1. Eu2MgNpO6 [C2/m]: r²SCAN+U net magnetization 1.29 T, Fermi-level spin polarization 100 %